First-principles data

At the r2SCAN+rVV10 level, a surface O atom (bonded to Hf, and to Ti of the adsorbate; accepting an H bond from O; level with the adsorbate-free surface's top heavy atom) beside the adsorbed product of the step O-H* + Ti(OiPr)4 → O-Ti(OiPr)3* + iPrOH on hydroxylated monoclinic HfO2(-111), with 2.3 terminal OH and 2.3 bridging OH per nm² (coverage 0.76 per nm²) (remark: the product may have lower forms) shows an oxygen–hafnium bond length of 2.07 Å, a surface–adsorbate O–Ti bond length of 1.77 Å and a H-to-acceptor distance in the hydrogen bond received from oxygen of 2.03 Å.
According to r2SCAN+rVV10, an O atom (in Cl3HHfInO2; bonded to Hf and In) of the adsorbed product of the step In-O-H* + HfCl4 → In-O-HfCl3* + HCl (earlier: InMe3 binds at O-H and loses Me as CH4, then H2O replaces the grafted group's Me with OH, releasing CH4 (twice)) on α-cristobalite SiO2(101) with 4.9 single silanols per nm² (coverage 0.61 per nm²) (remark: the product may have lower forms) has an oxygen–hafnium bond length of 1.85 Å, an oxygen–indium bond length of 2.00 Å and a height above the topmost non-hydrogen atom of the adsorbate-free surface of 1.7 Å.